Simulation summary

Within DFT (r2SCAN), the point defect Li_Y in C-type Y2O3 (lattice site of multiplicity 8 and Wyckoff letter a, bonded to 6 O, bond lengths averaging 2.28 Å) (remark: this charge state isn't settled) is found to have a local magnetic moment on the Li atom in charge state +1, within its PAW sphere of 0.00 Bohr magnetons.